Calculated properties

Crystal & Space group & Theory & Result \\
\hline
Ca4SbNTe & Cmcm & r²SCAN+rVV10 shifted to the HSE06 gap & refractive index n along [100] at λ = 589 nm 3.05; b-axis refractive index at 589 nm 2.94; nc(589 nm) 3.04 \\
Sc3Sb2P & Fddd & r²SCAN & average net Bader charge per Sc atom 1.62 e; average net Bader charge per Sb atom -1.52 e; average net Bader charge per P atom -1.83 e \\
RaSn3Br8 (radium tin bromide) & R-3m & r²SCAN + spin-orbit coupling & VB spin splitting 0.00 meV; VB spin-splitting coefficient α 0.00 eV Å; energy separation of the spin-split conduction bands 0.00 meV; conduction band spin splitting parameter αc 0.00 eV Å \\
BaIr2In9 intermetallic & P6/mmm & r²SCAN & L* (CIELAB colour) 83; color coordinate a* 0.00; b* coordinate in CIELAB colour space 2; CIELAB chroma C* 2 \\
SrIr2Al2 intermetallic & I4/mmm & r²SCAN & E_form -0.7 eV/atom \\
Cs2GeO3 (cesium metagermanate) & P21/c & r²SCAN & effective mass of electrons 0.43 m_e \\
Ba2CuTaO6 (barium copper tantalum oxide) & Fm-3m & r²SCAN & computed minimum vertical gap between the valence and conduction bands 1.00 eV; computed energy gap including spin-orbit interaction 0.87 eV \\
Fr2PuO2Br4 & P21/c & r²SCAN+U & mean Bader basin volume V_Bader of Fr 44.2 Å³; mean Bader basin volume V_Bader of Pu 16.5 Å³; mean Bader basin volume V_Bader of O 18.0 Å³; mean Bader basin volume V_Bader of Br 42.8 Å³ \\
Na4CaP2 (sodium calcium phosphide) & R-3m & r²SCAN & V/N 22 Å³/atom \\
Sc2MgIr intermetallic & P4/mmm & r²SCAN & ρλ figure of merit along the worst transport axis 22.7 ×10⁻¹⁶ Ω m² \\
LaNi4Rh intermetallic & Cmmm & r²SCAN & E_form -0.3 eV/atom \\
Sr3Rh2Zn intermetallic & R-3c & r²SCAN & first-neighbor distance r(Rh–Zn) 2.43 Å; first-neighbor distance r(Sr–Rh) 3.09 Å \\